We ran r2SCAN+D3(BJ)-ATM on a (10$\bar{1}$0) slab of hexagonal Al1 Ca1 Cu2 (space group No. 194) (7.3 Å thin film) and found that its work function is 3.13 eV.

When indium-site vanadium in D019 Ni$_{3}$In (doped with 25% vanadium) is calculated with PBEsol, the lattice constant a is 5.180 Å, the lattice constant c is 4.142 Å, the mean distance from the doped site to its 12 nearest neighbours is 2.547 Å and the change in volume per atom is -3.782 %.